* tetragonal intermetallic ZnGa6Sn (#123): r2SCAN number of electrons in occupied 3d states per Zn atom 10, occupied Zn 3d band centre relative to E_F -7.79 eV, number of electrons in occupied 4s states per Ga atom 1.3, occupied Ga 4s band centre relative to E_F -5.29 eV, number of electrons in occupied 4p states per Ga atom 1.9, occupied Ga 4p band centre relative to E_F -4.39 eV
* tetragonal CsK2SbS4 (#121): r2SCAN+rVV10 number of electrons in occupied 5p states per Cs atom 6.0, centre of gravity of the occupied Cs 5p states with respect to the top of the valence band -7.31 eV, number of electrons in occupied 3p states per K atom 6.0, centre of gravity of the occupied K 3p states with respect to the top of the valence band -12.57 eV, number of electrons in occupied 5s states per Sb atom 1.3, centre of gravity of the occupied Sb 5s states with respect to the top of the valence band -10.00 eV
* monoclinic intermetallic Pd2AuBi2 (#12): r2SCAN number of electrons in occupied 6p states per Bi atom 3.1, occupied Bi 6p band centre relative to E_F -3.50 eV
* YMgAu2 (P4/mmm): r2SCAN number of electrons in occupied 4d states per Y atom 2.3, occupied Y 4d band centre relative to E_F -2.75 eV, number of electrons in occupied 5d states per Au atom 9.7, occupied Au 5d band centre relative to E_F -5.02 eV
* KNa3WO5 (C2/m): r2SCAN number of electrons in occupied 3p states per K atom 6.0, centre of gravity of the occupied K 3p states with respect to the top of the valence band -11.87 eV, number of electrons in occupied 5d states per W atom 3.2, centre of gravity of the occupied W 5d states with respect to the top of the valence band -3.77 eV, number of electrons in occupied 2p states per O atom 5.0, centre of gravity of the occupied O 2p states with respect to the top of the valence band -1.83 eV
* tetragonal intermetallic La4RhAu (#124): r2SCAN number of electrons in occupied 5d states per Au atom 9.5, occupied Au 5d band centre relative to E_F -4.97 eV
* orthorhombic intermetallic BaPt3Ga5 (#63): r2SCAN number of electrons in occupied 5p states per Ba atom 6.0, occupied Ba 5p band centre relative to E_F -13.55 eV, number of electrons in occupied 5d states per Pt atom 9.0, occupied Pt 5d band centre relative to E_F -3.72 eV, number of electrons in occupied 4s states per Ga atom 1.1, occupied Ga 4s band centre relative to E_F -6.86 eV
* cubic CaZn3Sn4O12 (calcium zinc tin oxide) (#204): r2SCAN number of electrons in occupied 3d states per Zn atom 9.9, centre of gravity of the occupied Zn 3d states with respect to the top of the valence band -4.58 eV, number of electrons in occupied 5s states per Sn atom 0.6, centre of gravity of the occupied Sn 5s states with respect to the top of the valence band -6.76 eV, number of electrons in occupied 5p states per Sn atom 0.9, centre of gravity of the occupied Sn 5p states with respect to the top of the valence band -4.13 eV
* orthorhombic YAgOS (#54): r2SCAN number of electrons in occupied 3p states per S atom 4.9, centre of gravity of the occupied S 3p states with respect to the top of the valence band -2.08 eV
* monoclinic AgAs2O6 (#12): r2SCAN number of electrons in occupied 4d states per Ag atom 9.4, centre of gravity of the occupied Ag 4d states with respect to the top of the valence band -2.73 eV, number of electrons in occupied 4s states per As atom 0.7, centre of gravity of the occupied As 4s states with respect to the top of the valence band -10.36 eV, number of electrons in occupied 4p states per As atom 1.2, centre of gravity of the occupied As 4p states with respect to the top of the valence band -6.21 eV
* monoclinic La2CoRhO6 (lanthanum cobalt rhodium oxide) (#12): r2SCAN+U number of electrons in occupied 5d states per La atom 1.1, occupied La 5d band centre relative to E_F -3.79 eV, number of electrons in occupied 4f states per La atom 0.2, occupied La 4f band centre relative to E_F -2.80 eV, number of electrons in occupied 3d states per Co atom 7.1, occupied Co 3d band centre relative to E_F -3.34 eV
* CaYbGe2N4 (I-4): r2SCAN number of electrons in occupied 5d states per Yb atom 1.0, centre of gravity of the occupied Yb 5d states with respect to the top of the valence band -5.27 eV, number of electrons in occupied 4f states per Yb atom 13.9, centre of gravity of the occupied Yb 4f states with respect to the top of the valence band -0.07 eV, number of electrons in occupied 4s states per Ge atom 0.6, centre of gravity of the occupied Ge 4s states with respect to the top of the valence band -9.94 eV
* monoclinic ordered Ba0.5Ca0.5Br2 (#13): r2SCAN+rVV10 number of electrons in occupied 5p states per Ba atom 6.0, centre of gravity of the occupied Ba 5p states with respect to the top of the valence band -11.11 eV, number of electrons in occupied 4p states per Br atom 5.8, centre of gravity of the occupied Br 4p states with respect to the top of the valence band -1.20 eV
* Tutton salt Cs2Ni(SO4)2·6H2O: r2SCAN+U number of electrons in occupied 5p states per Cs atom 6.0, centre of gravity of the occupied Cs 5p states with respect to the top of the valence band -5.82 eV, number of electrons in occupied 3d states per Ni atom 8.2, centre of gravity of the occupied Ni 3d states with respect to the top of the valence band -1.81 eV, number of electrons in occupied 1s states per H atom 0.4, centre of gravity of the occupied H 1s states with respect to the top of the valence band -7.08 eV
* hexagonal intermetallic Y2Pt7Ga12 (#174): r2SCAN number of electrons in occupied 4p states per Ga atom 2.2, occupied Ga 4p band centre relative to E_F -4.41 eV
* Pd9InGa2 (P4/mmm): r2SCAN number of electrons in occupied 4d states per Pd atom 9.3, occupied Pd 4d band centre relative to E_F -2.64 eV, number of electrons in occupied 5s states per In atom 1.1, occupied In 5s band centre relative to E_F -6.06 eV, number of electrons in occupied 5p states per In atom 1.9, occupied In 5p band centre relative to E_F -3.64 eV